[r²SCAN+rVV10] α-cristobalite SiO2(101) with 4.9 single silanols per nm², surface O atom (bonded to Si, and to Al of the adsorbate; 0.3 Å below the adsorbate-free surface's top heavy atom) beside the adsorbed product of the step O-AlMe2* + N2O → O-AlMe(OMe)* + N2 (earlier: AlMe3 monomer binds at O-H and loses Me as CH4), coverage 0.61 per nm² (remark: the product may have lower forms): bond distance R(O–Si) = 1.59 Å, surface–adsorbate O–Al bond length = 1.73 Å
[HSE06 at r²SCAN's lattice] zinc-blende SiGe, O–O defect pair (O_i–O_i), ordered phase of the alloy, net charge 0, Cs point symmetry: shortest O–Si bond length at the defect (64-site supercell, single k-point) = 1.612 Å, O–Si bond length (2nd shortest at the defect, 64-site supercell, single k-point) = 1.615 Å
[r²SCAN+rVV10] Cl/Si(100)-(2×1) (1 ML, one Cl per dimer atom), O atom (bonded to 2 Si of the surface) of reacted SOCl2 (split into Cl2S (with no bond to the surface) and O (on Si)), adsorbed at a surface density of 0.85 × 10¹⁴ per cm² (remark: other products may be lower): O(adsorbate)-Si(surface) bond distance = 1.64 Å, perpendicular height above the outermost heavy atom of the adsorbate-free substrate = -1.4 Å